DFT results

When BeCd<sub>2</sub>SSe<sub>2</sub> [P3m1, No. 156] is calculated with HSE06 hybrid DFT, the a-axis lattice constant is 6.989 Å, the b-axis length is 4.036 Å, the lattice parameter c is 10.07 Å, the ρ is 4.955 g/cm3, the mean NN distance is 2.376 Å and the average Be nearest-neighbor distance is 2.055 Å.